{"compound": "VGeSi", "space_group": "I4mm", "method": "PET-OMat-S (machine-learned potential)", "remark": "without LO-TO splitting", "highest optical phonon frequency at Γ [cm^-1]": 310}